crystal & symmetry & case & functional & remark & result \\
\hline
sinoite (disilicon dinitride oxide) & - & Mg(Si) & DD-RSH-CAM & this charge state isn't settled & shortest Mg–O separation, defect charge +4 1.86 Å; Δr(Mg) from the lattice site, q = +4 3.07 Å; shortest Mg–O separation, defect charge +1 1.77 Å; Δr(Mg) from the lattice site, q = +1 0.25 Å; shortest Mg–O separation, defect charge 0 1.78 Å; Δr(Mg) from the lattice site, q = 0 0.28 Å \\
L12 ZrIr3 & Pm-3m & - & RPBE + Boltzmann transport & the same calculation in r2SCAN missed its lab check & electron-phonon resistivity ρe-ph at T = 295 K 11.0 μΩ cm; electron-phonon resistivity ρe-ph at T = 373 K 14.0 μΩ cm; electron-phonon resistivity ρe-ph at T = 673 K 25.5 μΩ cm \\
an O vacancy near the interface of orthorhombic Hf0.5Zr0.5O2(100) on amorphous SiO2 & - & 5.9 Å into the orthorhombic Hf0.5Zr0.5O2 from interface 1, total charge +1, reaction: H in the O vacancy → the vacancy + H on a nearby anion & r2SCAN + transition-state theory with a kT/h prefactor & one path at one site in one model; not checked against measurements & log10 of the zero-point-energy-corrected forward reaction frequency in Hz (s⁻¹) at 125 °C -23.9; log10 of the zero-point-energy-corrected forward reaction frequency in Hz (s⁻¹) at 400 °C -8.6 \\
In-Ga-Zn oxide (amorphous, 2:2:1 metal atomic ratio) & - & Ga atom (bonded to 4 O at 1.79 to 1.87 Å), melt-quench model no. 4, without defects & LAK on r2SCAN geometries & such values missed their lab check; a learned potential made the glass; the sign means little, as η is near 1 & ⁷¹Ga quadrupolar coupling constant C_Q 17.0 MHz \\